First-principles data

N on Si's site near the interface of SiO2 on Si(001), 2.8 Å from interface 1 on the Si side by r²SCAN (remark: one site in one model; includes a wider rearrangement of the stack; the same calculation in HSE06 missed its lab check) => thermodynamic transition level ε(0/-1) relative to the Si valence band maximum 0.33 eV